First-principles data

| formula | space group | case | theory | remark | result |
|---|---|---|---|---|---|
| NbWRuNi5 | Pmm2 | (001) biaxial strain, ε_∥ = -3%, ε_⊥ = 0 | DFT-PBEsol | - | calculated band gap 0.00 eV |
| ZrMnO4 | P21/c | - | DFT-PBEsol | doubtful | electron band mass 0.64 m₀ |
| Pd2Ag2Sn3 | Amm2 | - | PET-OMat-S (machine-learned potential) | - | B_0 66 GPa |
| CsGeO6Cl | P312 | - | MS2 | - | calculated band gap 2.72 eV |